DFT results

At the GGA-PBEsol level, WMoN2 [P-3m1] (remark: without LO-TO splitting) shows a highest zone-center phonon frequency of 633 cm-1.
According to MACE-MPA-0 (machine-learned potential), neutral Mo on the W site in NbW₂MoSe₈ [P-6m2, No. 187] (36-atom simulation cell, with respect to the elemental phases) (remark: doubtful: it includes the strain energy of another functional's geometry) has a formation energy of -0.33 eV.
At the GGA-PBEsol level, PbCdTe2 [R-3m] (remark: without LO-TO splitting) shows a highest zone-center phonon frequency of 113 cm-1.
According to LDA, C54-titanium disilicide(010) surface (10.2 Å thick) has a work function of 4.85 eV. Experimentally, TiSi2 (Fddd) has a work function of 3.95 eV.